With transition-state theory on ωB97M-V//r2SCAN+rVV10, we obtain for the reaction O-H* + HfCl4 → O-HfCl3* + HCl at a full inhibitor layer of 1,2,4-triazole (bound by triazole + OH* → C2H2N3* + H2O; 3.4 per nm²) on amorphous SiO2 surface with an OH density of 4.1 nm⁻² (supercell area 1.45 nm², p_gas = 10 Pa) (remark: not checked against measurements; one patch of a glass that a learned potential made; the slab has a lower form; with estimated vibrations) a log10 of the net rate per site in s⁻¹ at 150 °C, ignoring competing reactions of -16.4, a log10 of the net rate per site in s⁻¹ at 250 °C, ignoring competing reactions of -10.8 and a log10 of the net rate per site in s⁻¹ at 350 °C, ignoring competing reactions of -7.1. Calculations on the reaction [C2H3O2]* + Ti(NMe2)4 → NMe2* + [C2H3O2]Ti(NMe2)3 (Ti(NMe2)4 = tetrakis(dimethylamido)titanium) at a full inhibitor layer of acetic acid (bound by AcOH + NH2* → C2H3O2* + NH3; 4.3 per nm²), less one molecule per cell, on amorphous Si3N4, surface groups: 4.3 NH2/nm² + 4.3 NH/nm² (supercell area 1.16 nm², p_gas = 10 Pa) with transition-state theory on ωB97M-V//r2SCAN+rVV10 (remark: not checked against measurements; its edge-sharing tetrahedra may be unusually reactive; one patch of a glass that a learned potential made; the slab has a lower form; with estimated vibrations) yield a log10 of the net rate per site in s⁻¹ at 150 °C, ignoring competing reactions of -25.4, a log10 of the net rate per site in s⁻¹ at 250 °C, ignoring competing reactions of -21.3 and a log10 of the net rate per site in s⁻¹ at 350 °C, ignoring competing reactions of -18.5.